[HSE06-D3(BJ) on r2SCAN+rVV10 geometries] a bilayer of α-In2Se3-type Al2Te3 (fourfold side down) on α-In2Se3-type Al2Te3 (fourfold side up) in AcBbA CbBaC stacking, sites lettered from the bottom, anions in capitals (remark: not checked against measurements; sensitive to the layer spacing, which this method didn't relax): energy relative to AcBbA BaAcB stacking = -6.67 meV per unit cell
[r2SCAN+rVV10] bilayer of α-In2Se3-type In2Te3 (fourfold side down) on α-In2Se3-type In2Te3 (fourfold side up) with its upper layer shifted 7/12 of the cell's long diagonal from AcBbA AcCbA stacking, sites lettered from the bottom, anions in capitals, AcBbA BaAcB is at 1/3 (remark: not checked against measurements): energy relative to AcBbA BaAcB stacking = 7.91 meV per unit cell, interlayer spacing between the facing atomic planes = 3.393 Å